Simulation summary

K2AuBi in Cmcm, Si_Bi, substituted fraction x = 1/8 by r2SCAN+D3(BJ)-ATM → net spin magnetisation per cell 1 μB, maximum spin magnetic moment on a single atom 0.216 μB
CaNi2P4 in Fddd, (0 1 0) facet, 11.5 Å thick layer by SevenNet-l3i5 (machine-learned potential) → surface energy 0.64 J m-2
Pt3Au in Pmmm by r2SCAN+SOC → cell volume per atom 15.8 Å³/atom
PtAu3In2 in C2/m, (1 0 0) facet, 19.0 Å thick layer by OFR2 → work function 4.42 eV
AgCu3In in P-1, (0 0 1) facet, 18.2 Å thick layer by hybrid DFT (HSE06) → DOS within ~0.2 eV of E_F 0.264 states/eV per atom
Hg3Zn5S6Se2 in P3m1, neutral V_Se (site 1 of 2), 48-site supercell, all Δμ = 0 relative to the elemental phases by r2SCAN+rVV10 → E_f 0.58 eV
ordered AgTe1.5S0.5 in Cc, (0 1 0) facet, 6.0 Å thick layer by DFT (PBEsol) → surface energy 0.36 J m-2
GdPdIn in P31m, neutral V_In, supercell of 27 atoms by DFT (PBEsol) → DOS within ~0.4 eV of E_F 0.888 states/eV per atom, spin polarization near E_F -27.02 %, net spin magnetisation per cell 64.44 μB, maximum spin magnetic moment on a single atom 7.030 μB